First-principles data

| crystal | space group | system | functional | remark | result |
|---|---|---|---|---|---|
| InGaZnO4 | P2/m | Vac(Zn)–W(In), Ga and Zn ordered in rows, charge 0, spin 1/2, on the In site with 6 O at a mean 2.19 Å, about C1 symmetry, nucleus: In with 6 O at 2.14 to 2.24 Å, 3.34 Å from the atom with the most spin | HSE06 | sensitive to the k-mesh; the isotropic part lacks core polarization | smallest-magnitude principal value of the ¹¹⁵In hyperfine tensor 268 MHz; intermediate-magnitude principal value of the ¹¹⁵In hyperfine tensor 268 MHz; A(¹¹⁵In) principal value (largest in magnitude) 280 MHz |
| CH2CH(CH2)NH* on Al-terminated NiAl(100) | - | - | rev-vdW-DF2 | this method missed its lab check | formation energy referenced to gas-phase CH4, NH3 and H2 0.11 eV |
| gas-phase dissociative ionization e⁻ + Mg(OiPr)2 → Mg(OiPr)⁺ (rearranged) + OiPr + 2 e⁻ | - | - | PBE0-D3(BJ)//ωB97X-D3(BJ) | not checked against measurements | thermodynamic threshold energy at 0 K 10.99 eV |
| C | Fd-3m | S on C's site next to a vacancy of C, charge -1, spin 1/2, about D3d symmetry, nucleus: C with 4 C at 1.52 to 1.55 Å, 2.67 Å from the atom with the most spin, mean of 12 alike | PBEsol on HSE06 geometries | - | ¹³C isotropic hyperfine parameter a_iso -3.01 MHz; b(¹³C) (where A∥ = a + 2b) 0.36 MHz; atomic spin population (Voronoi partitioning) 0.001 electrons |
| SiH3CH3* → SiH2CH3* + H* on Co/Si-terminated CoSi(100) with 3.4 preadsorbed CO per nm² | - | surface cell area 1.17 nm² | rev-vdW-DF2 | this method missed its lab check on clean surfaces' barriers | intrinsic activation energy of the surface step, from the adsorbed reactant 0.21 eV; reverse activation energy relative to the separately adsorbed products 0.40 eV; E_a,app (from the gas-phase reactant) -1.20 eV |
| amorphous Al2O3 with 7.2 F/nm² | - | ligand transfer F* + Ga(CH3)3 → CH3* + GaF(CH3)2, which hands CH3 to a top Al atom (originally bonded to 2 O and 2 F), 1.11 nm² surface cell | transition-state theory on ωB97M-V//r2SCAN+rVV10 | r2SCAN+rVV10 missed its lab check on barriers; a higher saddle may lie on the way; one patch of a glass that a learned potential made; the products lie above the transition state; the saddle may be that of another motion; the surface is metastable, as it has a lower form; this method's largest rise lies between other states | log10 of the rate constant (s⁻¹) from the adsorbed state at 150 °C 11.3; log10 of the rate constant (s⁻¹) from the adsorbed state at 250 °C 11.6; log10 of the rate constant (s⁻¹) from the adsorbed state at 350 °C 11.8 |
| reaction 72/5 CuAl(s) + [Al(N(CH3)2)3]2(g) → 8/5 Cu9Al4(s) + Al4C3(s) + 6 AlN(s) + 9 CH4(g) | - | - | rev-vdW-DF2 | this method missed its lab check, putting depositions too far uphill | reaction energy without zero-point or thermal corrections -17.94 eV; thermodynamic driving force as ΔG of reaction at 200 °C, each gas at 1 bar -23.33 eV; thermodynamic driving force as ΔG of reaction at 300 °C, each gas at 1 bar -24.26 eV; thermodynamic driving force as ΔG of reaction at 400 °C, each gas at 1 bar -25.19 eV |
| clean Si0.25Ge0.75(001)-(2×1) surface | - | band of the antisymmetric P-H stretch of PH2 bonded to Si (one mode per cell) at the reacting site after the step PH3(g) → PH2* + H* (at the two atoms of one dimer (bare Si and bare Si)), cell area 2.5 nm² | PBEsol | not checked against measurements; the product may have lower forms | integrated IR absorption intensity per cell, polarised along the surface normal 1.0 km/mol |
| hexagonal La2O3 | P-3m1 | N(O) center, μ_tot(q = +1) = 0 μB, μ_tot(q = 0) = 1 μB, q = 0 in a metastable atomic configuration | r2SCAN + one-dimensional multiphonon theory with HSE06 coupling | one charge is never the lowest (negative U); from an extrapolated curve; such values missed their lab check badly, and real capture can be far faster | direct MPE electron capture cross section at 300 K (initial charge +1) 9.5e-15 cm² |
| 2H-MoTe2 (P63/mmc) substitutionally doped with bromine to 4.1×10²⁰ cm⁻³ (1.56% of the tellurium sites) | - | 3D bulk layered phase, charge-neutral ordered dopants, undoped r2SCAN+rVV10 cell, 3m dopant site, no spin-orbit | TASK on r2SCAN+rVV10 geometries | not checked against measurements; another form is close in energy, and other methods may prefer it; the conduction band edge is ill-defined | change in energy on doping of the lowest component of the split majority-spin conduction band edge -0.096 eV; spectral weight of the lowest CBM-derived majority-spin level 35 %; energy change from undoped to doped crystal for the second-lowest majority-spin sublevel of the conduction band minimum -0.032 eV; share of spectral weight in the second-lowest sublevel of the split CBM, majority spin 50 %; doping-induced shift of the third-lowest level into which the conduction band edge splits, majority spin 0.112 eV; spectral weight of level 3 (third-lowest in energy) of the split conduction band edge, majority spin 9 % |
| grain boundary diffusion of N in bcc W along the Σ5(210)[001] symmetric tilt boundary | - | - | r2SCAN | this method missed its lab check | ΔE for moving the solute from its most stable bulk W site to the segregation site (negative = downhill) -2.94 eV |
| gaseous ZrCl3(OtBu) | - | name: (tert-butoxo)trichlorozirconium | binary-encounter-Bethe (BEB) theory on Hartree-Fock orbitals with an ωB97M-V threshold | not checked against measurements | total electron impact ionisation cross-section at 12 eV 0.223 Å²; total electron impact ionisation cross-section at 15 eV 2.04 Å² |